When gaseous CBr2I2⁺ (doublet, rearranged, cation of: dibromodiiodomethane) is calculated with ωB97X-D3(BJ), the C-Br distance (min.) is 1.883 Å and the C-I distance (min.) is 2.137 Å.